* surface obtained by adding 1.0 Cl atoms per nm² to bare Cu(100), recoil ejection of CuCl from the surface, kick along the outward normal to the group CuCl as a whole with ligands that it shared with its neighbours, which has 8 Cu-Cu and 3 Cl-Cu bonds to the surface and whose Cu lies 1.67 Å below the highest atom, 1.01 nm² cell at 0 K: r2SCAN average Cu-Cu bond length to the surface before the kick 2.53 angstrom, mean length of its Cl-Cu bonds to the surface before the kick 2.47 angstrom, initial Cu-Cl bond length within the group 2.46 angstrom, sum of Bader charges over the group's atoms prior to recoil -0.46 e, pre-recoil Bader charge QB of the Cu that receives the kick 0.12 e, mean Bader charge on the bonded Cu neighbors before the kick 0.04 e